crystal	case	method	remark	result
antiparallel bilayer of GaSe-type AlS sliding from AbbA BaaB to AbbA CbbC stacking	bottom-up stacking notation, uppercase anions	optB86b-vdW	not checked against measurements; this method probably binds layers somewhat too strongly	interlayer binding energy (in AbbA BaaB stacking) 19.64 meV/Å²; sliding barrier (out of AbbA BaaB stacking) 12.42 meV per unit cell; sliding barrier per area (out of AbbA BaaB stacking) 1.130 meV/Å²; sliding barrier (out of AbbA CbbC stacking) 10.97 meV per unit cell
4L WSe2 (AbA/BcB/CaC/AbA)	bottom-up stacking notation, uppercase anions	optB86b-vdW	not checked against measurements; sensitive to the choice of valence shells	interlayer binding energy (per interface) 24.80 meV/Å²
WS2 (4 ML, layer sequence AbA BcB CbC BaB)	bottom-up stacking notation, uppercase anions	optB86b-vdW	not checked against measurements; this method probably binds layers somewhat too strongly	interlayer binding energy (per interface) 25.16 meV/Å²
bilayer of PtSSe (S-Pt-Se from the bottom) on PtSSe (Se-Pt-S from the bottom) sliding from AcB CbA to AcB AcB stacking	bottom-up stacking notation, uppercase anions	optB86b-vdW	not checked against measurements; sensitive to the choice of valence shells	interlayer binding energy (in AcB AcB stacking) 28.65 meV/Å²; sliding barrier (out of AcB AcB stacking) 85.90 meV per unit cell; sliding barrier per area (out of AcB AcB stacking) 7.549 meV/Å²; sliding barrier (out of AcB CbA stacking) 5.11 meV per unit cell; peak interlayer shear stress (out of AcB AcB stacking) 1658 MPa
bilayer of SnSSe (Se-Sn-S from the bottom) on GaSe sliding from AbbA BcA to AbbA CaB stacking	stacking listed bottom to top, anions in uppercase, layers strained to a common in-plane lattice constant	rev-vdW-DF2	not checked against measurements; sensitive to the choice of valence shells	interlayer binding energy (in AbbA BcA stacking) 16.54 meV/Å²; sliding barrier (out of AbbA BcA stacking) 16.46 meV per unit cell; sliding barrier per area (out of AbbA BcA stacking) 1.337 meV/Å²; sliding barrier (out of AbbA CaB stacking) 13.21 meV per unit cell; peak interlayer shear stress (out of AbbA BcA stacking) 288 MPa
bilayer of GaSe-type GaInS2 (S-Ga-In-S from the bottom) on GaSe sliding from AbbA BccB to AbbA CaaC stacking	stacking listed bottom to top, anions in uppercase, layers strained to a common in-plane lattice constant	rev-vdW-DF2	not checked against measurements; sensitive to the choice of valence shells	interlayer binding energy (in AbbA BccB stacking) 15.64 meV/Å²; sliding barrier (out of AbbA BccB stacking) 16.34 meV per unit cell; sliding barrier per area (out of AbbA BccB stacking) 1.335 meV/Å²; sliding barrier (out of AbbA CaaC stacking) 14.59 meV per unit cell; peak interlayer shear stress (out of AbbA BccB stacking) 306 MPa
an antiparallel bilayer of MgCl2 on GaS sliding from AbbA BaC to AbbA CbA stacking	sites lettered from the bottom, anions in capitals, strained to a common lattice	optB86b-vdW	not checked against measurements; this method probably binds layers somewhat too strongly	interlayer binding energy (in AbbA CbA stacking) 17.18 meV/Å²; sliding barrier (out of AbbA CbA stacking) 11.13 meV per unit cell; sliding barrier per area (out of AbbA CbA stacking) 0.990 meV/Å²; sliding barrier (out of AbbA BaC stacking) 10.55 meV per unit cell
a 5-layer stack of GaSe in AbbA BccB CaaC AbbA BccB stacking	sites lettered from the bottom, anions in capitals	rev-vdW-DF2	not checked against measurements; sensitive to the choice of valence shells	interlayer binding energy (per interface) 15.66 meV/Å²
6-layer stack of BN in Ab Ca Ab Bc Ab Bc stacking	bottom-up stacking notation, uppercase anions	rev-vdW-DF2	not checked against measurements; this method probably binds layers somewhat too strongly	interlayer binding energy (per interface) 21.43 meV/Å²
monolayer H-WTe2 on a monolayer of polar CuInP2S6	√3×√3 on 1×1 cells, rotated by 30°, the polar layer strained to fit, the polar layer's dipole towards H-WTe2, which lies on its side with the Cu	optB86b-vdW	not checked against measurements; sensitive to the choice of valence shells	interlayer binding energy 23.96 meV/Å²; interlayer spacing between the facing atomic planes 3.300 Å